First-principles data

- alpha-Ga2O3, (0001) facet, 9.0-Å-thick slab: rVV10 VBM depth below vacuum 7.07 eV
- BiSbSeTe2 (Pm), ultrathin sheet, 1 monolayer: PBE+D3(BJ) (remark: doubtful) VBM depth below vacuum 5.58 eV
- potassium gallium phosphide (K3GaP2) (C2/c), (110) facet, 21.8-Å-thick slab: optB88-vdW VBM depth below vacuum 3.59 eV
- InGa2P2As (Imm2), (100) facet, 4.0-Å-thick slab: PBE VBM depth below vacuum 5.37 eV
- Si2GeN4 (P2_1/m), (010) facet, 4.4-Å-thick slab: PBE+D3(BJ) VBM depth below vacuum 5.89 eV
- AgBiAsI (R3m), (11-20) facet, 12.5-Å-thick slab: PBE+D3(BJ) (remark: doubtful: the cells may differ in a second way, such as a distortion that only some of them made, so their differences needn't come from the stated change) VBM depth below vacuum 4.93 eV
- GeSe, ultrathin sheet: PW91 VBM depth below vacuum 4.51 eV
- Ge3SSeTe (Cm), (010) facet, 8.0-Å-thick slab: rev-vdW-DF2 VBM depth below vacuum 5.14 eV
- Ba3In2O6 (I4/mmm), (101) surface, 8.2 Å film: PBEsol VBM depth below vacuum 4.63 eV
- In3Al2PAs4 (R3m), (11-20) facet, 8.4-Å-thick slab: SCAN VBM depth below vacuum 5.36 eV
- GeSiO4 (C2), (001) surface, 19.0 Å film: PBE VBM depth below vacuum 8.05 eV
- sodium lithium aluminum selenide (NaLiAl2Se4) (C222_1), (100) facet, 9.1-Å-thick slab: PBEsol+D3 VBM depth below vacuum 4.69 eV
- In3GaN3As (P3m1), (11-20) facet, 3.6-Å-thick slab: r2SCAN+rVV10 VBM depth below vacuum 5.57 eV
- hafnium tin oxide (HfSn3O8) (Cmmm), (010) facet, 6.9-Å-thick slab: r2SCAN VBM depth below vacuum 8.00 eV
- Cs2SnCl6 (Fm-3m), (111) surface, 17.3 Å film: rSCAN VBM depth below vacuum 7.14 eV
- Na2Te (Fm-3m), (110) surface, 10.2 Å film: PBEsol VBM depth below vacuum 4.70 eV
- CuInTe2 (I-42d), (110) surface, 4.3 Å film: LDA VBM depth below vacuum 5.00 eV
- chalcopyrite CdGeAs2 (I-42d), (110) facet, 8.6-Å-thick slab: PBE VBM depth below vacuum 4.97 eV
- barium sulfide (Ba2S3) (I4_1md), (110) facet, 6.5-Å-thick slab: PBE VBM depth below vacuum 3.98 eV
- Hf3S4Se2 (Cm), ultrathin sheet, 2L: r2SCAN (remark: doubtful) VBM depth below vacuum 6.13 eV
- ordered Sn0.25Ge0.75Te (Cm), (010) facet, 10.6-Å-thick slab: MS2 VBM depth below vacuum 4.66 eV
- lead sulfide (PbS) (P6_3mc), (11-20) facet, 6.2-Å-thick slab: revPBE VBM depth below vacuum 4.65 eV; vs lab value: PbS (Fm-3m): ionisation energy 5 eV (photoemission threshold)
- Li4NF (I41/a), (001) surface, 9.8 Å film: HSE06 VBM depth below vacuum 2.98 eV
- LiSi2N3 (Cmc2_1), (110) facet, 13.8-Å-thick slab: r2SCAN VBM depth below vacuum 5.69 eV